Calculated properties

| formula | space group | case | theory | remark | result |
|---|---|---|---|---|---|
| beta-Si3N4 | P63/m | interstitial H next to interstitial O, net spin 1 μB at charge 0 and 0 μB at charge -1, in a metastable form at charge -1 | HSE06 | one charge is never the lowest (negative U); such values missed their lab check | ħω_eff, charge state q = 0, along the 0/-1 configuration coordinate 41 meV; ΔE_rel at q = -1, initial geometry q = 0 1.58 eV; Huang–Rhys factor for lattice relaxation after the charge-state change 0 → -1, evaluated in charge state -1 27; ħω_eff, charge state q = -1, along the 0/-1 configuration coordinate 55 meV; full width at half maximum of the emission band at 0 K for electron capture at charge 0 0.66 eV |
| MoO(acac)(ads) on Mo(111) | - | acac: acetylacetonate | rev-vdW-DF2 | this method missed its lab check | E_f (vs. Mo(s), CH₄(g), H₂O(g), H₂(g)) 0.97 eV |
| the reaction Ta(NH3)Br3* → TaBr3* + NH3* on N-terminated ε-TaN(10-11) | - | - | harmonic transition-state theory on r2SCAN+rVV10//rev-vdW-DF2 | the same calculation in rev-vdW-DF2 missed its lab check on barriers | log10(k_1/s⁻¹), forward step, T = 200 °C 4.1; log10(k_1/s⁻¹), forward step, T = 300 °C 5.9; log10(k_1/s⁻¹), forward step, T = 400 °C 7.1; base-10 logarithm of the per-site reverse rate constant in s⁻¹ at 300 °C and unit coverages 1.7 |
| a-InGaZnO₄ (cooling rate 270 K/ps) | - | O atom (of a hydroxyl; neighbours Ga at 1.87 Å (which has 4 O), In at 2.26 Å (6 O); H at 0.983 Å; 0.98 Å from the defect) at interstitial H (charge +1; as a hydroxyl; nearest metals Ga at 2.4 Å, Ga at 2.6 Å, In at 2.7 Å, In at 2.8 Å and Ga at 2.9 Å) | LAK with a full core hole on r2SCAN geometries | such values missed their lab check; a learned potential made the glass | O K-edge absorption onset shift relative to the same atom without the defect 2.21 eV; change in oxygen K-edge X-ray absorption centroid energy from that of the same atom without the defect 1.07 eV |
| diffusion of the Co vacancy along the coincidence interface of B20 CoSi(001) with TiN(001) | - | periodic interface cell with 4:9 surface cells, 0° between the lattices, TiN strain -2.4% × -2.4% | PBEsol | the same calculation in r2SCAN missed its lab check; an idealized interface; not relaxed in its magnetic state; the interface was relaxed in a higher electronic state | diffusion barrier along [100] 1.89 eV; diffusion barrier along [010] 2.18 eV |
| monoclinic HfO2 | P21/c | Ir on Hf's site, in its lowest form at each charge | HSE06 | the spin is unsure; the supercell may bias an open shell's anisotropy; not checked against measurements | thermodynamic transition level ε(+1/0) relative to the valence band maximum at a hydrostatic volumetric strain of -1.5% 1.724 eV; thermodynamic transition level ε(+1/0) relative to the valence band maximum at a hydrostatic volumetric strain of +1.5% 1.575 eV; CTL (+1/0) referenced to the valence band edge, -2% in-plane biaxial strain on (001) 1.682 eV; CTL (+1/0) referenced to the valence band edge, +2% in-plane biaxial strain on (001) 1.651 eV; thermodynamic transition level ε(+1/0) relative to the valence band maximum, uniaxial stress along [100] giving -1% strain 1.688 eV; thermodynamic transition level ε(+1/0) relative to the valence band maximum, uniaxial stress along [100] giving +1% strain 1.600 eV |
| gas-phase electron–CrOBr₂ collision process yielding the CrOBr⁺ fragment ion, a neutral Br atom and 2 free electrons | - | - | ωB97M-V//ωB97X-D3(BJ) | not checked against measurements; a ground state's spin is unsure | minimum energy thermochemically required for the reaction at 0 K 12.03 eV |
| wurtzite GaN | P6₃mc, #186 | gallium vacancy paired with aluminum on the gallium site, charge 0, spin 3/2, about Cs symmetry, nucleus: N with 3 Ga at 1.91 to 1.92 Å, 3.49 Å from the atom with the most spin | r2SCAN on HSE06 geometries | - | ¹⁴N nuclear quadrupole coupling constant 2.80 MHz; net spin within the atom's Voronoi cell 0.659 electrons |
| clean Cu(111) | - | reaction HfCp(NMe2)3 → C11H22HfN3* + H* (by C-H scission; HfCp(NMe2)3 = (cyclopentadienyl)tris(dimethylamido)hafnium) at a full inhibitor layer of butanethiol (bound by BuSH → C4H9S* + ½ H2; 6.1 per nm²), less one molecule per cell,, lateral cell area 1.48 nm², under 10 Pa of gas | transition-state theory on optB88-vdW//r2SCAN+rVV10 | not checked against measurements; a surface atom is drawn up, over an unknown barrier; an unconfirmed saddle; with estimated vibrations | k_B T² d ln k/dT for the reaction from the adsorbed state at 250 °C 2.31 eV; log10 of the surface reaction rate constant relative to the adsorbed state, k in s⁻¹, T = 250 °C -9.5; log10 of the fraction of impinging molecules that react at 250 °C -20.2 |
| ZrN | Fm3̄m, #225 | - | PBEsol on rescaled r2SCAN geometries | not checked against measurements | bulk ballistic G/A along [111] (T = 300 K) 1.18 ×10¹⁵ S/m² |
| clean Co(0001) | - | surface Co atom (bonded to 9 Co, and to 2 F of the adsorbate; 0.1 Å above the adsorbate-free surface's top heavy atom) beside reacted F2 (split into 2 × F (on Co)), θ = 1.19 nm⁻² | r2SCAN on r2SCAN+rVV10 geometries | other products may be lower | Q_Bader of Co (ground state) 0.37 e; QTAIM charge of Co in the presence of the core hole, including the hole's charge 0.20 e; Co atomic spin moment (ground state) 2.03 μB; Co local spin moment in the core-ionized state 0.68 μB |
| free pair of neutral rubidium and iridium atoms | - | energy: CM frame, scattering: classical, potential: repulsive part, state: lowest found | scalar-relativistic r2SCAN | not checked against measurements | momentum-transfer cross section at 100 eV 4.92 Å²; momentum-transfer cross section at 300 eV 3.26 Å²; momentum-transfer cross section at 1000 eV 1.88 Å²; momentum-transfer cross section at 3000 eV 1.04 Å² |
| Pb₂Au | I4/mcm, #140 | r2SCAN-optimized geometry | LAK | - | ⟨v_F⟩ 9.99 ×10⁵ m/s |
| free pair of neutral tantalum and platinum atoms | - | lowest unrestricted SCF solution located | scalar-relativistic r2SCAN | - | ⟨S^2⟩ at 0.45 Å separation 3.76; ⟨S^2⟩ at 0.5 Å separation 0.76; ⟨S^2⟩ at 0.6 Å separation 0.75; ⟨S^2⟩ at 0.7 Å separation 0.76; ⟨S^2⟩ at 0.8 Å separation 3.76; ⟨S^2⟩ at 0.9 Å separation 3.76 |
| Si2H6 adsorbed on hydroxylated anatase TiO2(001), with 4.7 terminal OH per nm² | - | coverage 0.78 per nm², intact | HSE06-D3//r2SCAN+rVV10 | not checked against measurements; the real surface's reconstruction is left out; at best metastable, as a reacted form is lower in r2SCAN+rVV10 | energy of adsorption, negative when adsorption is favorable -0.57 eV |
| bare AlN(10-10) | - | O atom (bonded to Mo, and to Al of the surface) of intact adsorbed MoO2Cl2, coverage 1.08 per nm² | r2SCAN ΔSCF on r2SCAN+rVV10 geometries | its lab check passed, but had no case like this; partly dissociated, with a bond stretched by over 18%; at best metastable, as a reacted form is lower; less sure, as electrons probably drifted into a level that the hole pulls down | O 1s binding energy (referenced to the vacuum level of the adsorbate-free surface, calibrated to one measured line) 536.23 eV |